Simulation summary

DFT (LDA) run on β-aluminium titanate finished: cell volume per atom = 9.9 Å^3/atom
SevenNet-l3i5 (machine-learned potential) run on ScAlO3 (Imma) finished: Debye characteristic temperature from elastic data = 691.2 K
PET-OMat-S (machine-learned potential) run on TiTaSi4 (titanium tantalum silicide) (F222, no. 22), (110) face, 8.3 Å thick film finished: surface energy per unit area = 2.32 J m-2
TPSS run on Al5PAs3Sb (R3m), neutral Sb-on-Al antisite (site 5 of 5), 70-atom cell finished: computed largest E_g near the Fermi energy = 0.312 eV, computed E_LUMO − E_HOMO = 0.312 eV
MACE-MPA-0 (machine-learned potential) run on LaGe2NbO8 (I-4m2, no. 119) finished: E_f = -2.37 eV per atom
B3LYP run on GeSiO4 (P2, no. 3) finished: computed energy band gap = 6.60 eV
PBE+D3(BJ) run on Ag3AuIn4N4I4 (C2, no. 5) finished: alloy formation enthalpy from the I212121 parent compounds AgInNI and AuInNI = -3.464 meV/atom
DFT-PBEsol run on SiSn (F-43m), (110) surface, 10.7 Å film, hydrogen-capped (remark: doubtful: it includes the strain energy of another functional's geometry) finished: γ (relative to bulk and molecular H2) = 0.301 J m-2